Computed values

1. BiSbP2Te6 [Cm, No. 8]: OFR2 (remark: doubtful: it includes the strain energy of another functional's geometry) mixing energy relative to SbPTe3 and BiPTe3 in the C2/m structure 0.794 meV/atom